Computed values

According to vdW-DF2, gillespite (BaFeO10Si4) (remark: in its own antiferromagnetic order) has a total magnetic moment per atom of 0.00 μB/atom.
At the HSE06+D3 level, α-Tb (remark: 4f moments left out) shows a spin magnetic moment μS on the terbium atom of 0.38 μB. When it is measured, the ordered moment is 9.5 μB (hcp, for Tb, neutron diffraction).